Within GGA-PBEsol, Re1 Rh1 Si3 (No. 60) is found to have a shear modulus G of 123 GPa and a modulus of elasticity of 312 GPa.
Within a fit to the RPA's screening (on r²SCAN's bands), As2 Be1 Si1 (No. 112) is found to have a reciprocal screening length of 1.24 Å⁻¹.
Al6 Ga6 Mg1 Sm4 (No. 229) was studied in r²SCAN, where its bulk modulus equals 75 GPa.
Within r²SCAN+rVV10, Cu2 Mg1 Si1 Te4 (No. 121) is found to have an enthalpy of formation of -0.3 eV/atom.
Ca1 H3 Ir1 (No. 63) was studied in r²SCAN, where its net spin moment equals 0.0 μB/atom.
Within r²SCAN's bands fitted to HSE06's (with spin-orbit coupling), Ge1 Si2 (No. 148) (temperature: 600, bands: hse06, carriers: electrons, doping: 21) is found to have an electronic band gap used (HSE06 hybrid functional, spin-orbit effects included) of 0.89 eV.
Within r²SCAN, As3 Sc1 Sr3 (No. 64) is found to have a volume of 31 Å³/atom.
Within r²SCAN, Ba5 Bi6 O18 (No. 1) is found to have a net spin moment of 0.0 μB/atom.